First-principles data

| compound | space group | case | theory | remark | result |
|---|---|---|---|---|---|
| gas-phase dissociation Ru(allyl)Br(CO)⁻ → RuBr(CO) + allyl⁻ | - | - | ωB97M-V//ωB97X-D3(BJ) | not checked against measurements; a ground state's spin is unsure | ΔE of dissociation at 0 K 4.50 eV |
| Si substituting for Ni at the coincidence interface of Si-terminated NiSi2(111) with Ti-terminated TiN(111) | - | 7:12 surface-cell coincidence at 10.9° rotation, TiN strained by -2.8% and -2.8%, one antisite atom per 0.88 nm² | PBEsol | the same calculation in r2SCAN missed its lab check; an idealized interface, with no sites tried inside the TiN; the conductor would break within itself first | ΔW_sep per antisite (Rice–Wang), antisite on the NiSi2 fracture surface, negative if embrittling 0.25 eV |
| ZnInGaO4 (indium gallium zinc oxide) | R3m | Ag interstitial | r²SCAN with HSE06 band edges | a lower state may be missing | maximum stable charge state, q_max 3 e; minimum stable charge q_min 0.00 e |
| the reaction Co(tmeda)(CH3)Cl* → Co(tmeda)Cl* + CH3* on Al/Co-terminated CoAl(110) | - | tmeda: tetramethylethylenediamine | rev-vdW-DF2 | this method puts whole depositions too far uphill | ΔE of reaction with adsorbates at infinite separation -0.77 eV |
| monoclinic HfO2 | P21/c | C on O's site next to C on O's site, charge +1, spin 1/2, on the O site with 3 Hf at a mean 2.08 Å and the O site with 3 Hf at a mean 2.08 Å, about C1 symmetry, nucleus: O with 4 Hf at 2.10 to 2.29 Å, 3.63 Å from the atom with the most spin | r²SCAN on HSE06 geometries | in a test radical the isotropic part was over 25% off the all-electron value | isotropic part of the ¹⁷O hyperfine tensor -6.17 MHz; anisotropic part b of the ¹⁷O hyperfine interaction (A∥ = a_iso + 2b) -1.90 MHz |
| reaction Rh(MeCp)* + O* → Rh* + cyclo[C(CH3)(O)CHCHCHCH]* on Rh(111) | - | - | r²SCAN+rVV10//rev-vdW-DF2 | this method puts whole depositions too far uphill; the slab's lower magnetic state isn't used | ΔE of reaction with adsorbates at infinite separation 1.16 eV |
| gaseous PdF3 | - | name: palladium trifluoride | CCSD(T)//ωB97X-D3(BJ) | not checked against measurements; spin-contaminated | first vertical ionization energy 12.75 eV |
| gaseous BrF | - | name: bromine monofluoride | ωB97X-D3(BJ) | - | zero-point energy E_ZP 0.044 eV; harmonic vibrational frequency 709 cm⁻¹ |